* TlSeS (space group C2/c): r²SCAN+rVV10 formation energy per atom -0.19 eV/atom